DFT results

1. monoclinic Sc8P2TeSeS4 (C2/m, no. 12): PBEsol volume 18.7 A^3/atom